{"compound": "ScNb11N20 (scandium niobium nitride)", "space_group": "#6", "method": "DFT (r2SCAN)", "atomic volume [Å³ per atom]": 13.0}